First-principles data

DFT (PBEsol) run on In3Au2SbP4 (Cm, #8) finished: formation energy per atom = 0.0 eV per atom
r2SCAN+rVV10 run on YHfNi2Al4 (Amm2), (010) surface, 4.1 Å film finished: surface energy per unit area = 2.0 J/m^2
WC run on BaSrSi4 (P2/m) (remark: doubtful: it includes the strain energy of another functional's geometry) finished: excess enthalpy over a mechanical mixture of P-3m1 BaSi2 and P-3m1 SrSi2 = 3.750 meV atom⁻¹
MACE-MPA-0 (machine-learned potential) run on CaLaAuSn (F-43m, #216), Sb(Sn), 1/8 substitution finished: substitution energy E_sub = -0.6 eV
DFT-LDA run on MnAl5 (10-10) (P-62m, #189), 4.0 Å thick (remark: doubtful: it includes the strain energy of another functional's geometry) finished: surface energy per unit area = 1.6 J/m^2
r2SCAN+D3(BJ) run on Pt3In2 (P6_3/mmc, #194), Ge(Pt), 1/24 substitution (remark: doubtful: it includes the strain energy of another functional's geometry) finished: substitution energy E_sub = 1.5 eV
rVV10 run on ZrSnPtSe3Te3 (Cm, #8) finished: density of states within about 0.4 eV of the Fermi energy = 0.303 states/eV per atom, excess enthalpy over a mechanical mixture of P3m1 ZrPt2Se3Te3 and P3m1 ZrSn2Se3Te3 = -5.663 meV atom⁻¹
DFT-LDA run on TaS2H (R3m, #160), P(S) (site 1 of 2), 1/14 substitution (remark: doubtful) finished: total spin magnetic moment of the cell = 0.000 μ_B, maximum site-projected spin moment = 0.000 μ_B
MACE-MPA-0 (machine-learned potential) run on Ba2Se3S (P1, #1), Vac(Se) (q = 0) (site 2 of 3), vs. pure elements, 36 atoms/cell finished: E_f = 0.6 eV
r2SCAN meta-GGA run on Zr3CuAl3Si2 (P31m, #157), Si(Al) (q = 0), calculated in a cell of 54 atoms finished: mean radial displacement of the defect's first coordination shell (positive outward) = -0.016 Å, maximum atomic displacement in the host lattice = 0.047 Å
DFT (PBEsol) run on YRhPdZn (F-43m), (110) surface, 6.8 Å film finished: surface energy per unit area = 1.3 J/m^2
r2SCAN meta-GGA run on Pt7Ni2, (11-20) film, about 7 Å thick ({211} on the underlying cubic axes), with Au for the outermost Pt finished: magnetic moment per atom = 0.4 μB/atom